With r2SCAN ΔSCF on r2SCAN+rVV10 geometries, we obtain for a surface W atom (bonded to H and 10 W; level with the adsorbate-free surface's top heavy atom; one of 2 alike) beside reacted trisilylamine (split into H8NSi3 (on W) and H (on W)) on bare W(110) slab (surface concentration Γ = 0.88 nm⁻²) (remark: its lab check passed, but had no case like this; other products may be lower) a W 4f7/2 core-electron binding energy (CEBE) from E_F on a scale anchored to one measured line of 31.21 eV, a W 4f7/2 chemical shift referenced to the substrate's own W 4f7/2 line of -0.18 eV, an initial-state contribution to the W 4f7/2 core-level shift relative to the substrate peak of -0.03 eV and a screening component of the substrate-referenced tungsten 4f7/2 binding-energy shift of -0.15 eV.